Calculated properties

Calculations on Cr adatom on a freestanding 2H-MoTe2 monolayer with HSE yield a ground-state charge for electron chemical potential at midgap of 1 e, a maximum stable charge state of 1 e and a lowest stable charge state of 0.00 e.